Calculated properties

Q: What does r2SCAN give for an O atom (bonded to 3 In and 1 Ga; to 2 In and 1 Ga without the defect; 2.67 Å from the defect) at interstitial H (charge +1; as a hydroxyl; nearest metals Ga at 2.4 Å, Zn at 2.4 Å, Zn at 2.7 Å, In at 3.0 Å and In at 3.2 Å) in a-InGaZnO (In:Ga:Zn = 3:1:1) (remark: such values missed their lab check; a learned potential made the glass)?
A: The C_Q(¹⁷O) is -2.77 MHz and the electric-field-gradient (EFG) asymmetry η is 0.54.

Task: estimate the HSE06 on r²SCAN geometries result for an O atom (bonded to 1 Ga and 2 Zn; 2.91 Å from the defect) at interstitial H (charge -1; as H on metal; nearest metals In at 1.7 Å, Zn at 2.7 Å, Zn at 2.9 Å, Ga at 3.3 Å and Ga at 3.8 Å) in a-InGaZnO (In:Ga:Zn = 2:3:1) (remark: such values missed their lab check; a learned potential made the glass; usually not the lowest form at this charge; includes a lasting rearrangement of the glass).
Answer: C_Q(¹⁷O) 3.85 MHz